First-principles data

With rev-vdW-DF2, we obtain for the decomposition of WOF* to WF* + O* over silicon-terminated tetragonal WSi2(112) with preadsorbed fluorine (9.6 atoms/nm²) (lateral cell area: 1.24 nm²) (remark: the barrier may be too high, as the path starts above the reactants' lowest state; the surface itself rearranges; may include a further rebuilding of the surface) a r(W···O) of the scissile bond in the transition structure of 3.15 Å, a ν_imag of the transition state (magnitude, slab frozen) of 58 1/cm, a net Bader charge of the adsorbate at the transition state of -1.16 e and a ZPE correction to Ea,fwd of -0.03 eV.